When a surface Ru atom (bonded to 9 Ru, and to I of the adsorbate; level with the adsorbate-free surface's top heavy atom; one of 8 alike) beside intact adsorbed HfI4 on bare Ru(0001) (coverage 0.99 per nm²) is calculated with RPBE ΔSCF on r2SCAN+rVV10 geometries (remark: its lab check passed, but had no case like this; partly dissociated, with a bond stretched by over 18%), the core-level Ru 3d5/2 binding energy (from the Fermi level, calibrated to one measured line) is 279.67 eV and the core-level Ru 3d5/2 binding-energy shift (relative to the substrate's own line) is -0.32 eV.
We ran RPBE ΔSCF on r2SCAN+rVV10 geometries on a surface Ru atom (bonded to 6 Al and 4 Ru, and to C and O of the adsorbate; 0.1 Å above the adsorbate-free surface's top heavy atom) beside reacted HCOOH (split into CHO2 (on Al and Ru) and H (on Ru)) on pristine RuAl (110) facet (areal coverage of 1.00 per square nanometer) (remark: its lab check passed, but had no case like this; its calibration, in a metal, may not carry over; other products may be lower) and found that its core-level Ru 3d5/2 binding energy (from the Fermi level, calibrated to one measured line) is 278.77 eV.